## Ag$_{2}$Zn$_{2}$In$_{2}$Se$_{3}$S$_{3}$ (P1, #1)
r2SCANh results
mixing energy relative to AgZnInS$_{3}$ and AgZnInSe$_{3}$ in the Cm structure: 3.863 meV/atom